First-principles data

TmPdGe [Imm2, no. 44]
functional: r2SCAN
incompressibility: 115 GPa

HfGeF6 [Fm-3m]
functional: r2SCAN
incompressibility: 65 GPa

KGe [I41/acd, no. 142]
functional: r2SCAN
incompressibility: 18 GPa

AgCu2AsS4 [I-42m, no. 121]
functional: r2SCAN
incompressibility: 74 GPa

Ag6ScF12 [R-3, no. 148]
functional: r2SCAN
incompressibility: 65 GPa

ScTiAu6 [Pmm2, no. 25]
functional: r2SCAN
incompressibility: 148 GPa

Ti2VO2(PO4)2 [P21/c]
functional: r2SCAN+U
incompressibility: 109 GPa

Sc4Pd2CuZn [R-3m]
functional: r2SCAN
incompressibility: 105 GPa

La2AlRhO6 [Fm-3m, no. 225]
functional: r2SCAN
incompressibility: 209 GPa

NaRhGeO4 [Imma, no. 74]
functional: r2SCAN
incompressibility: 156 GPa

LaYCo4 [Pmmm, no. 47]
functional: r2SCAN
incompressibility: 96 GPa

Y5ZrIr6 [Cmmm]
functional: r2SCAN
incompressibility: 147 GPa